Simulation summary

We ran r2SCAN on a neutral vacant Sr site (Va(Sr)) in orthorhombic distrontium cuprate [No. 71] (30-atom cell) and found that its D(E) averaged from about 0.4 eV below to about 0.4 eV above EF is 0.128 states/eV per atom.
When a Ni-on-Co substitution (Ni(Co)) in rhombohedral TiNbCo3Al3 [No. 166] (1 in 12) is calculated with vdW-DF-C09, the D(E) averaged from about 0.4 eV below to about 0.4 eV above EF is 0.733 states/eV per atom, the spin polarization near EF is -0.03 % and the maximum site-projected spin moment is 0.033 Bohr magnetons.
When a neutral vacant Hf site (Va(Hf)) (site 2 of 3) in trigonal Hf3WAl2C2 [No. 156] (32-atom cell) is calculated with LDA, the D(E) averaged from about 0.4 eV below to about 0.4 eV above EF is 0.467 states/eV per atom.
When a neutral vacant W site (Va(W)) in monoclinic TaW2Si6 [No. 12] (27-atom cell) is calculated with AM05, the D(E) averaged from about 0.4 eV below to about 0.4 eV above EF is 0.262 states/eV per atom.